DFT results

Pm-3m NdHg(100) on I-42m Cu2CdSiTe4(001) | r2SCAN+rVV10 (remark: this method failed a lab check: work of separation) | work of separation (WoS): 2.24 J/m²
film of P63/mmc gallium(II) sulfide (0001) on Fm-3m zirconia (111) | r2SCAN+rVV10 | work of separation (WoS): 0.465 J/m² | shortest nearest-neighbour distance across the interface: 3.26 Å | dipole potential step across the interface: -0.673 eV